Formula; System; Theory; Remark; Result
cleavage of the Zn–O bond in the Zn(OH)(H2O)2–OGa(OH)2(H2O) cluster (a model of In, Ga, Zn or Sn oxide, e.g. IGZO or ITO) by aqueous HF2⁻; 3 extra explicit H2O, [etchant] = 1 M, incoming ligand coordinates to the metal first; LC-ωPBE-D3(BJ)/SMD//B3LYP-D4; "this method missed its lab check; the change with temperature is unreliable; another path, with a much lower barrier, may be taken instead; rough, as its top isn't a saddle; the metal has fewer neighbors than in many solids, so may react far more easily than its film; the metal may hold too few waters; ωB97M-V's barriers on metals are below measured ones; forms with a further bridge, which can be much lower, were left out"; log10 of the per-bond transition state theory rate in s⁻¹ at 80 °C in 1 M etchant 9.3
aqueous MoO2(OH)-OMoO2OH + HBr reaction (Mo–O cleavage, MoO3 cluster model); with 3 extra waters treated explicitly, 1 mol L⁻¹ preassembled etchant, metal first coordinates the incoming group; LC-ωPBE-D3(BJ)/SMD//B3LYP-D4; "this method missed its lab check; the change with temperature is unreliable; the vibrations don't confirm a saddle; the metal has fewer neighbors than in many solids, so may react far more easily than its film; the metal may hold too few waters; ωB97M-V's barriers on metals are below measured ones; forms with a further bridge, which can be much lower, were left out"; log10 of the pseudo-first-order Eyring rate constant per bond in s⁻¹ at 80 °C and 1 mol/L preassociated etchant 5.5
the aqueous cleavage of the Hf-O bond of Hf(OH)2F-OHf(OH)3 (a cluster model of HfO2) by H3PO4; 3 further explicit waters, etchant at 1 mol/L, a path on which the metal first binds the new group; LC-ωPBE-D3(BJ)/SMD//B3LYP-D4; "this method missed its lab check; the change with temperature is unreliable; the metal has fewer neighbors than in many solids, so may react far more easily than its film; the metal may hold too few waters; ωB97M-V's barriers on metals are below measured ones; forms with a further bridge, which can be much lower, were left out"; "log10 of the per-bond transition state theory rate in s⁻¹ at 80 °C in 1 M etchant 5.6; log10 of the per-bond transition state theory rate in s⁻¹ at 160 °C in 1 M etchant 6.6"
aqueous cleavage of the Si-Si bond of SiF3-SiH2CH3 (a cluster model of carbon-doped silicon) by HF; 3 additional explicit water molecules, 1 M etchant, associative mechanism; ωB97M-V/C-PCM//B3LYP-D4; "this method missed its lab check; the change with temperature is unreliable"; log10 of the per-bond transition state theory rate in s⁻¹ at 80 °C in 1 M etchant -8.3
the aqueous cleavage of the Si-N bond of Si(CH3)3-NHSiH3 (a cluster model of SiCN) by OH⁻ with N(CH3)4⁺; 3 further explicit waters, etchant at 1 mol/L, its parts already together, associative path; r2SCAN-D4/SMD//B3LYP-D4; "this method missed its lab check; the change with temperature is unreliable; ωB97M-V's Si-N barriers are far below those from measured etch rates"; log10 of the pseudo-first-order Eyring rate constant per bond in s⁻¹ at 80 °C and 1 mol/L preassociated etchant -1.4
Si–H bond oxidation in SiH2(OH)-H by aqueous peracetic acid (PAA); 3 extra explicit H2O, [etchant] = 1 M, multistep oxidation pathway; DLPNO-CCSD(T)/CBS//B3LYP-D4 plus ωB97M-V/SMD solvation; "this method missed its lab check; the change with temperature is unreliable"; log10 of the per-bond transition state theory rate in s⁻¹ at 80 °C in 1 M etchant -2.2
Ti–O bond cleavage by F⁻ in the titanium silicate cluster model Ti(OSiH3)2(OH)-OSiH3 in aqueous solution; 3 extra explicit H2O, [etchant] = 1 M, incoming ligand coordinates to the metal first; r2SCAN-D4/SMD//B3LYP-D4; "this method missed its lab check; the change with temperature is unreliable; the metal has fewer neighbors than in many solids, so may react far more easily than its film; the metal may hold too few waters; ωB97M-V's barriers on metals are below measured ones; forms with a further bridge, which can be much lower, were left out"; log10 of the per-bond transition state theory rate in s⁻¹ at 80 °C in 1 M etchant 7.6
aqueous Ga(OH)2(H2O)-SbH2 + HF reaction (Ga–Sb cleavage, GaSb cluster model); 3 extra explicit H2O, [etchant] = 1 M, incoming ligand coordinates to the metal first; ωB97M-V/SMD//B3LYP-D4; "this method missed its lab check; the change with temperature is unreliable; the metal has fewer neighbors than in many solids, so may react far more easily than its film; the metal may hold too few waters; ωB97M-V's barriers on metals are below measured ones"; log10 of the per-bond transition state theory rate in s⁻¹ at 80 °C in 1 M etchant -3.0